Formula  Case  Method  Remark  Result
GeO2 on Ge(110)  model's 28 Ge atoms bonded to four O in the amorphous GeO2 in a stack  PBEsol on HSE06 geometries  atoms' shifts narrowly missed their lab check; one small model of the interface; includes this model's interface dipole  mean initial-state Ge 2p BE shift vs. the mean line inside the Ge 0.07 eV; lowest initial-state shift ΔEB of the Ge 2p level relative to its mean in the interior of the germanium -0.17 eV; maximum initial-state Ge 2p core-level shift relative to the mean line inside the Ge 0.29 eV
SiO2 on fully relaxed (001) Si0.75Ge0.25  model's 2 Ge atoms bonded to four Si in the Si0.75Ge0.25 in a stack  PBEsol on HSE06 geometries  atoms' shifts narrowly missed their lab check; one small model of the interface; the alloy is an ordered stand-in  mean initial-state Ge 2p binding energy shift relative to the average in the Si0.75Ge0.25 interior -0.09 eV; minimum Ge 2p binding-energy shift in the initial-state approximation, referenced to the mean line inside the Si0.75Ge0.25 -0.17 eV; max. initial-state Ge 2p CLS (vs. Si0.75Ge0.25-interior average) -0.02 eV